First-principles data

Within r²SCAN+rVV10, C14H18I2N2P2 (P21) is found to have an atomic volume of 11.3 Å^3/atom.
Within DFT-r2SCAN, Sc5Zr4N10 (C2/m) is found to have an ε_2^inter(3 eV) of 6.9 and an ε_2^inter(5 eV) of 6.2.